DFT results

amorphous HfO2 with 6.7 F per nm², HfCl4 adsorbed, 1.19 nm² cell | r²SCAN+rVV10 (remark: includes a rearrangement of the surface; one patch of a glass that a learned potential made; the slab has a lower form) | Δμ_z of the cell on adsorption, with z along the outward normal and positive meaning positive end outward -0.49 e Å | ZPE correction to the adsorption energy 0.03 eV | entropy of adsorption in the harmonic approximation at 250 °C and 1 bar -186 J/(mol K)
clean c-TaN(100), distorted, ethanol adsorbed, 1.54 nm² surface unit cell | r²SCAN+rVV10 (remark: a structure isn't fully relaxed; the ideal slab's distortion is peculiar to this cell) | Δμ_z of the cell on adsorption, with z along the outward normal and positive meaning positive end outward 0.40 e Å | ΔΦ_ads -0.46 eV | ZPE correction to the adsorption energy 0.04 eV | entropy of adsorption in the harmonic approximation at 250 °C and 1 bar -166 J/(mol K)
(2×1) oxygen-covered Mo(110) surface (½ ML in threefold sites), bis(cyclopentadienyl)ruthenium adsorbed, 1.12 nm² surface unit cell | r²SCAN+rVV10 | Δμ_z of the cell on adsorption, with z along the outward normal and positive meaning positive end outward 0.49 e Å | ΔΦ_ads -0.80 eV | ZPE correction to the adsorption energy 0.02 eV | entropy of adsorption in the harmonic approximation at 250 °C and 1 bar -157 J/(mol K)
H-passivated Ge(100)-2×1 with each dimer atom bonded to one H, AsH3 adsorbed, 1.28 nm² surface unit cell | r²SCAN+rVV10 | Δμ_z of the cell on adsorption, with z along the outward normal and positive meaning positive end outward 0.03 e Å | ZPE correction to the adsorption energy 0.03 eV | entropy of adsorption in the harmonic approximation at 250 °C and 1 bar -119 J/(mol K)
Cu(100), with half a layer of Cl in fourfold hollows (c(2×2)), MoO2Cl2 adsorbed, 1.01 nm² cell | r²SCAN+rVV10 | Δμ_z of the cell on adsorption, with z along the outward normal and positive meaning positive end outward -0.11 e Å | ΔΦ_ads 0.20 eV | ZPE correction to the adsorption energy 0.01 eV | entropy of adsorption in the harmonic approximation at 250 °C and 1 bar -160 J/(mol K)
bare noncrystalline Al2O3, bis(ethylbenzene)molybdenum adsorbed, 1.11 nm² surface unit cell | r²SCAN+rVV10 (remark: crowded by its periodic images; includes a rearrangement of the surface; one patch of a glass that a learned potential made) | Δμ_z of the cell on adsorption, with z along the outward normal and positive meaning positive end outward 1.42 e Å | ZPE correction to the adsorption energy 0.08 eV | entropy of adsorption in the harmonic approximation at 250 °C and 1 bar -215 J/(mol K)
Cl-passivated Si(100)-2×1 with each dimer atom bonded to one Cl, MoOCl4 adsorbed, 1.18 nm² surface unit cell | r²SCAN+rVV10 | Δμ_z of the cell on adsorption, with z along the outward normal and positive meaning positive end outward -0.15 e Å | ZPE correction to the adsorption energy 0.01 eV | entropy of adsorption in the harmonic approximation at 250 °C and 1 bar -166 J/(mol K)
amorphous SiO2 with 4.1 Si-CH3 per nm², tetrakis(ethylmethylamido)hafnium adsorbed, 1.45 nm² cell | r²SCAN+rVV10 (remark: one patch of a glass that a learned potential made; the slab may have a lower form) | Δμ_z of the cell on adsorption, with z along the outward normal and positive meaning positive end outward -0.08 e Å | ZPE correction to the adsorption energy 0.04 eV | entropy of adsorption in the harmonic approximation at 250 °C and 1 bar -217 J/(mol K)
pristine Si–Co–Si trilayer-terminated CoSi2(111), MoCl5 adsorbed, 1.10 nm² surface unit cell | r²SCAN+rVV10 (remark: a lower, reacted state exists) | Δμ_z of the cell on adsorption, with z along the outward normal and positive meaning positive end outward -0.24 e Å | ΔΦ_ads 0.35 eV | ZPE correction to the adsorption energy 0.04 eV | entropy of adsorption in the harmonic approximation at 250 °C and 1 bar -200 J/(mol K)
hydroxylated monoclinic ZrO2(-111), with 4.5 bridging OH per nm², carrying the product of O-H* + Mo(NMe2)4 → O-Mo(NMe2)3* + HNMe2, H2 adsorbed, 1.33 nm² surface unit cell | r²SCAN+rVV10 (remark: a bond of the adsorbed molecule is much longer than in the gas; includes a rearrangement of the surface; the precursor's own reaction is doubtful) | Δμ_z of the cell on adsorption, with z along the outward normal and positive meaning positive end outward 0.12 e Å | ZPE correction to the adsorption energy 0.17 eV | entropy of adsorption in the harmonic approximation at 250 °C and 1 bar -132 J/(mol K)
bare Ru(0001), H2O adsorbed on a full inhibitor layer of isopropanol (bound by iPrOH → C3H7O* + ½ H2; 3.8 per nm²), 1.57 nm² cell | r²SCAN+rVV10 (remark: includes a rearrangement of the surface) | Δμ_z of the cell on adsorption, with z along the outward normal and positive meaning positive end outward -0.13 e Å | ΔΦ_ads 0.14 eV | ZPE correction to the adsorption energy 0.07 eV | entropy of adsorption in the harmonic approximation at 250 °C and 1 bar -161 J/(mol K)
bare Co(0001) slab, H2O adsorbed on a full inhibitor layer of butylphosphonic acid (bound by BuPO3H2 → PC4H10O3* + ½ H2; 5.4 per nm²), 1.47 nm² surface unit cell | r²SCAN+rVV10 | Δμ_z of the cell on adsorption, with z along the outward normal and positive meaning positive end outward 0.14 e Å | ΔΦ_ads -0.17 eV | ZPE correction to the adsorption energy 0.12 eV | entropy of adsorption in the harmonic approximation at 250 °C and 1 bar -167 J/(mol K)
GaN(0001) with three OH and one H2O per four surface Ga atoms, MoCl5 adsorbed, 1.05 nm² surface unit cell | r²SCAN+rVV10 (remark: a lower, reacted state exists; includes a surface proton's move; the polar slab has an unscreened field; the slab has a lower form) | Δμ_z of the cell on adsorption, with z along the outward normal and positive meaning positive end outward -1.02 e Å | ZPE correction to the adsorption energy 0.02 eV | entropy of adsorption in the harmonic approximation at 250 °C and 1 bar -227 J/(mol K)
TiN(100) (clean surface), H2 adsorbed on a full inhibitor layer of benzenethiol (bound by PhSH → C6H5S* + ½ H2; 2.8 per nm²), 1.78 nm² surface unit cell | r²SCAN+rVV10 | Δμ_z of the cell on adsorption, with z along the outward normal and positive meaning positive end outward 0.02 e Å | ΔΦ_ads -0.02 eV | ZPE correction to the adsorption energy 0.14 eV | entropy of adsorption in the harmonic approximation at 250 °C and 1 bar -113 J/(mol K)
amorphous MoO3 with 4.1 OH per nm² (a model of molybdenum's native oxide), (1,3-cyclohexadiene)(p-cymene)ruthenium adsorbed, 1.46 nm² cell | r²SCAN+rVV10 (remark: one patch of a glass that a learned potential made) | Δμ_z of the cell on adsorption, with z along the outward normal and positive meaning positive end outward 1.83 e Å | ZPE correction to the adsorption energy 0.11 eV | entropy of adsorption in the harmonic approximation at 250 °C and 1 bar -208 J/(mol K)
amorphous Si3N4 with 4.3 NH2 and 4.3 NH per nm², bis(N,N'-diisopropylacetamidinato)manganese adsorbed, 2.33 nm² cell | r²SCAN+rVV10 (remark: one patch of a glass that a learned potential made; the adsorbed molecule has a nearly broken bond; the slab has a lower form) | Δμ_z of the cell on adsorption, with z along the outward normal and positive meaning positive end outward -0.40 e Å | ZPE correction to the adsorption energy 0.10 eV | entropy of adsorption in the harmonic approximation at 250 °C and 1 bar -263 J/(mol K)
disordered RuO2 layer on Ru(0001), with 3.8 OH per nm² (a model of ruthenium's native oxide), carrying the product of O-H* + Ru(tmm)(CO)3 → O-Ru(CO)3(tmm·H)*, H2 adsorbed, 1.57 nm² cell | r²SCAN+rVV10 (remark: one patch of a glass that a learned potential made; the reference surface relaxed to a lower form) | Δμ_z of the cell on adsorption, with z along the outward normal and positive meaning positive end outward 0.01 e Å | ΔΦ_ads -0.01 eV | ZPE correction to the adsorption energy 0.07 eV | entropy of adsorption in the harmonic approximation at 250 °C and 1 bar -86 J/(mol K)
TiC(100) (clean surface), tetrakis(ethylmethylamido)hafnium adsorbed, 1.21 nm² surface unit cell | r²SCAN+rVV10 (remark: crowded by its periodic images) | Δμ_z of the cell on adsorption, with z along the outward normal and positive meaning positive end outward 0.59 e Å | ΔΦ_ads -0.86 eV | ZPE correction to the adsorption energy 0.13 eV | entropy of adsorption in the harmonic approximation at 250 °C and 1 bar -320 J/(mol K)
bare WC(0001), ending in W, tetrakis(ethylmethylamido)hafnium adsorbed, 0.88 nm² cell | r²SCAN+rVV10 (remark: a lower, reacted state exists; crowded by its periodic images) | Δμ_z of the cell on adsorption, with z along the outward normal and positive meaning positive end outward 1.05 e Å | ΔΦ_ads -2.16 eV | ZPE correction to the adsorption energy -0.01 eV | entropy of adsorption in the harmonic approximation at 250 °C and 1 bar -314 J/(mol K)
bare W(110) slab, H2 adsorbed on a full inhibitor layer of diethyl sulfide (bound by Et2S → C2H5S* + C2H5*; 2.7 per nm²), 1.48 nm² surface unit cell | r²SCAN+rVV10 (remark: the reference surface relaxed to a lower form) | Δμ_z of the cell on adsorption, with z along the outward normal and positive meaning positive end outward 0.01 e Å | ΔΦ_ads 0.00 eV | ZPE correction to the adsorption energy 0.02 eV | entropy of adsorption in the harmonic approximation at 250 °C and 1 bar -35 J/(mol K)
amorphous TiO2 with an OH density of 4.1 per nm², holding the product of O-H* + MoOCl4 → O-MoOCl3* + HCl, H2 adsorbed, 1.46 nm² surface unit cell | r²SCAN+rVV10 (remark: one patch of a glass that a learned potential made) | Δμ_z of the cell on adsorption, with z along the outward normal and positive meaning positive end outward 0.02 e Å | ZPE correction to the adsorption energy 0.05 eV | entropy of adsorption in the harmonic approximation at 250 °C and 1 bar -66 J/(mol K)
amorphous WO3 with 4.1 OH/nm² (model of the native oxide on W), H2 adsorbed on a full inhibitor layer of 3-hexyne (bound by hexyne + H* → C6H11*; 2.7 per nm²), 1.46 nm² surface unit cell | r²SCAN+rVV10 (remark: one patch of a glass that a learned potential made) | Δμ_z of the cell on adsorption, with z along the outward normal and positive meaning positive end outward -0.02 e Å | ZPE correction to the adsorption energy 0.07 eV | entropy of adsorption in the harmonic approximation at 250 °C and 1 bar -84 J/(mol K)
bare C54-TiSi2(001), (cyclopentadienyl)trimethoxohafnium adsorbed, 1.57 nm² cell | r²SCAN+rVV10 (remark: the slab has a lower form) | Δμ_z of the cell on adsorption, with z along the outward normal and positive meaning positive end outward 0.32 e Å | ΔΦ_ads -0.39 eV | ZPE correction to the adsorption energy 0.05 eV | entropy of adsorption in the harmonic approximation at 250 °C and 1 bar -279 J/(mol K)
4H-SiC(0001), with one H on each top Si atom, MoF6 adsorbed, 0.98 nm² cell | r²SCAN+rVV10 (remark: an electron probably moves on adsorption; on the hexagonally stacked one of this polytype's two terraces) | Δμ_z of the cell on adsorption, with z along the outward normal and positive meaning positive end outward -0.07 e Å | ZPE correction to the adsorption energy 0.00 eV | entropy of adsorption in the harmonic approximation at 250 °C and 1 bar -136 J/(mol K)
NiAl(110) (clean surface), tricarbonyl(trimethylenemethane)ruthenium adsorbed, 0.92 nm² surface unit cell | r²SCAN+rVV10 (remark: the adsorbed molecule has a nearly broken bond) | Δμ_z of the cell on adsorption, with z along the outward normal and positive meaning positive end outward 0.27 e Å | ΔΦ_ads -0.51 eV | ZPE correction to the adsorption energy -0.09 eV | entropy of adsorption in the harmonic approximation at 250 °C and 1 bar -220 J/(mol K)
Si0.5Ge0.5(100)-(2×1), with one H on each dimer atom, Si3H8 adsorbed, 1.22 nm² cell | r²SCAN+rVV10 (remark: one random arrangement of the alloy) | Δμ_z of the cell on adsorption, with z along the outward normal and positive meaning positive end outward -0.03 e Å | ZPE correction to the adsorption energy 0.03 eV | entropy of adsorption in the harmonic approximation at 250 °C and 1 bar -168 J/(mol K)